Task: estimate the r²SCAN result for Ti₅TaOs₄ (P4/mmm).
Answer: heat of formation -0.64 eV atom⁻¹

Q: What does r²SCAN give for TaCo₄Ir (F-43m)?
A: The heat of formation is -0.20 eV atom⁻¹.

Q: What does r²SCAN give for pachnolite (NaCaAlF₆·H₂O)?
A: The heat of formation is -3.14 eV atom⁻¹.

Task: estimate the r2SCAN+U+rVV10 result for Tl₂NiCl₈ (C2/m).
Answer: heat of formation -0.89 eV atom⁻¹

Task: estimate the r2SCAN+rVV10 result for NbOIBr (C2).
Answer: heat of formation -1.63 eV atom⁻¹

Task: estimate the r²SCAN result for Sr₂Pt₃Zn₄ (Cmce).
Answer: heat of formation -0.65 eV atom⁻¹

Task: estimate the r2SCAN+U+rVV10 result for TlCu₂MnCl₈ (P-1).
Answer: heat of formation -0.94 eV atom⁻¹

Q: What does r²SCAN give for YMg₂Ti₃S₈ (R-3m)?
A: The heat of formation is -1.72 eV atom⁻¹.

Q: What does r²SCAN give for Cs₂S₂O₇ (C2/c)?
A: The heat of formation is -1.80 eV atom⁻¹.

Task: estimate the r²SCAN result for Ba₂Cu₂Zn₁₅ (R-3m).
Answer: heat of formation -0.13 eV atom⁻¹

Task: estimate the r²SCAN result for EuY₂S₃ (P-3m1).
Answer: heat of formation -2.34 eV atom⁻¹

Task: estimate the r2SCAN+rVV10 result for Na₂BaBiH (P4/mmm).
Answer: heat of formation -0.64 eV atom⁻¹

Q: What does r²SCAN give for Pt3CuSn (C2/c)?
A: The heat of formation is -0.30 eV atom⁻¹.

Q: What does r²SCAN give for CsNaSi₂O₅ (Pna2₁)?
A: The heat of formation is -2.74 eV atom⁻¹.

Q: What does r2SCAN+U give for Cs2RbPuBr6 (P21/c)?
A: The heat of formation is -2.06 eV atom⁻¹.

Task: estimate the r2SCAN+rVV10 result for KAg3ZrS4 (P-43m).
Answer: heat of formation -0.88 eV atom⁻¹

Q: What does r²SCAN give for Be₂Am₂GeO₇ (P-42₁m)?
A: The heat of formation is -2.84 eV atom⁻¹.

Q: What does r2SCAN+rVV10 give for K₅AuO₂ (Cmcm)?
A: The heat of formation is -0.89 eV atom⁻¹.

Q: What does r²SCAN give for Rb₆Hg₃F₁₄ (P3)?
A: The heat of formation is -2.18 eV atom⁻¹.

Task: estimate the r²SCAN result for Sc₂Ti₃Co₂ (C2/m).
Answer: heat of formation -0.13 eV atom⁻¹

Q: What does r2SCAN+rVV10 give for KNbI₆ (F-43m)?
A: The heat of formation is -0.75 eV atom⁻¹.

Q: What does r2SCAN+rVV10 give for Cs₃K₂InCl₆ (C2/m)?
A: The heat of formation is -2.06 eV atom⁻¹.

Task: estimate the r²SCAN result for Sc₈C₃P₂ (C2/m).
Answer: heat of formation -0.84 eV atom⁻¹

Q: What does r2SCAN+U give for Ba₂SnVO₆ (I4/mmm)?
A: The heat of formation is -2.70 eV atom⁻¹.